DFT results

ωB97M-V without VV10//ωB97X-D3(BJ) predicts that gaseous SiI(NMe2) (name: (dimethylamido)iodosilicon) (remark: not checked against measurements) has a mean static electronic polarizability ⟨α⟩ of 15.4 Å³. ωB97M-V without VV10//ωB97X-D3(BJ) predicts that gaseous GaF(OH)2 (name: fluorodihydroxogallium) (remark: not checked against measurements) has a mean static electronic polarizability ⟨α⟩ of 5.09 Å³. ωB97M-V without VV10//ωB97X-D3(BJ) gives gaseous PHF (name: fluorohydridophosphorus) (remark: not checked against measurements) a mean static electronic polarizability ⟨α⟩ of 4.19 Å³. ωB97M-V without VV10//ωB97X-D3(BJ) gives gaseous MgCpH (name: (cyclopentadienyl)hydridomagnesium) (remark: not checked against measurements) a mean static electronic polarizability ⟨α⟩ of 11.8 Å³. ωB97M-V without VV10//ωB97X-D3(BJ) gives gaseous HfCl(OH)3 (name: chlorotrihydroxohafnium) (remark: not checked against measurements) a mean static electronic polarizability ⟨α⟩ of 9.62 Å³. ωB97M-V without VV10//ωB97X-D3(BJ) predicts that gaseous Ni(OAc)2 (name: bis(acetato)nickel) (remark: not checked against measurements; a ground state's spin is unsure) has a mean static electronic polarizability ⟨α⟩ of 12.4 Å³. ωB97M-V without VV10//ωB97X-D3(BJ) gives gaseous Ge(CH2tBu)Cl3 (name: trichloro(neopentyl)germane) (remark: not checked against measurements) a mean static electronic polarizability ⟨α⟩ of 19.7 Å³. ωB97M-V without VV10//ωB97X-D3(BJ) predicts that gaseous GaH(NMe2) (name: (dimethylamido)hydridogallium) (remark: not checked against measurements) has a mean static electronic polarizability ⟨α⟩ of 10.8 Å³. ωB97M-V without VV10//ωB97X-D3(BJ) predicts that gaseous GaF2I (name: difluoroiodogallium) (remark: not checked against measurements) has a mean static electronic polarizability ⟨α⟩ of 8.74 Å³. ωB97M-V without VV10//ωB97X-D3(BJ) predicts that gaseous LuBr3 (name: lutetium tribromide) (remark: not checked against measurements) has a mean static electronic polarizability ⟨α⟩ of 15.0 Å³. ωB97M-V without VV10//ωB97X-D3(BJ) predicts that gaseous SiMe3(dmp) (name: (3-dimethylaminopropyl)trimethylsilane) (remark: not checked against measurements) has a mean static electronic polarizability ⟨α⟩ of 20.5 Å³. ωB97M-V without VV10//ωB97X-D3(BJ) gives gaseous GeH2(GeH3) (name: (germyl)dihydridogermanium) (remark: not checked against measurements) a mean static electronic polarizability ⟨α⟩ of 10.8 Å³. ωB97M-V without VV10//ωB97X-D3(BJ) predicts that gaseous VO2Br (name: bromodioxovanadium) (remark: not checked against measurements) has a mean static electronic polarizability ⟨α⟩ of 8.70 Å³. ωB97M-V without VV10//ωB97X-D3(BJ) gives gaseous ZrCl2(NEtMe) (name: dichloro(ethylmethylamido)zirconium) (remark: not checked against measurements) a mean static electronic polarizability ⟨α⟩ of 18.2 Å³. ωB97M-V without VV10//ωB97X-D3(BJ) predicts that gaseous SnMe3(OAc) (name: (acetato)trimethyltin) (remark: not checked against measurements) has a mean static electronic polarizability ⟨α⟩ of 16.0 Å³. ωB97M-V without VV10//ωB97X-D3(BJ) predicts that gaseous InMe2(NH3) (name: amminedimethylindium) (remark: not checked against measurements) has a mean static electronic polarizability ⟨α⟩ of 14.2 Å³.